Simulation summary

Calculations on a Cl atom (bonded to 3 Ag of the surface) of the adsorbed product of the step TiCl4 → TiCl3* + Cl* on bare (111)-oriented silver surface (adsorption density 0.87 nm⁻²) with r2SCAN+rVV10 (remark: the product may have lower forms) yield a distance from Cl to the nearest surface Ag atom of 2.59 Å, a distance from Cl to the farthest surface Ag atom bonded to it of 2.65 Å and a perpendicular height above the outermost heavy atom of the adsorbate-free substrate of 2.0 Å.